Computed values

We ran r²SCAN on CuAu7 [#225] and found that its calculated density is 17.66 g/cm^3, its E_compound − E_competing phases is 24 meV atom⁻¹, its cohesive energy (E_coh) is 3.45 eV per atom and its electronic density of states at the Fermi level N(EF) is 0.26 per eV per atom.

We ran r²SCAN+rVV10 on Zr3Ti2Ga3 [#193] and found that its calculated density is 6.49 g/cm^3, its E_compound − E_competing phases is -9 meV atom⁻¹, its cohesive energy (E_coh) is 5.21 eV per atom and its electronic density of states at the Fermi level N(EF) is 0.63 per eV per atom.

When Li2Zn2W2O9 [P-3c1] is calculated with r²SCAN, the calculated density is 6.73 g/cm^3, the E_compound − E_competing phases is 30 meV atom⁻¹ and the cohesive energy (E_coh) is 5.33 eV per atom.

We ran r²SCAN on CsDy(C2O4)(SO4)·H2O [#14] and found that its calculated density is 3.86 g/cm^3 and its E_compound − E_competing phases is 14 meV atom⁻¹.

When Hf6Ni7Ga16 [Fm-3m] is calculated with r²SCAN, the calculated density is 10.12 g/cm^3, the E_compound − E_competing phases is 42 meV atom⁻¹, the cohesive energy (E_coh) is 4.49 eV per atom and the electronic density of states at the Fermi level N(EF) is 0.30 per eV per atom.

When ZrPtSi [#62] is calculated with GGA-PBEsol, the calculated density is 10.84 g/cm^3, the E_compound − E_competing phases is -122 meV atom⁻¹ and the electronic density of states at the Fermi level N(EF) is 0.11 per eV per atom.

We ran r²SCAN on Cu15Al4Sn [#83] and found that its calculated density is 7.86 g/cm^3, its E_compound − E_competing phases is 30 meV atom⁻¹, its cohesive energy (E_coh) is 3.93 eV per atom and its electronic density of states at the Fermi level N(EF) is 0.27 per eV per atom.

When CaCrSi2O6 [#15] is calculated with r²SCAN, the calculated density is 3.53 g/cm^3, the E_compound − E_competing phases is 91 meV atom⁻¹ and the cohesive energy (E_coh) is 6.07 eV per atom.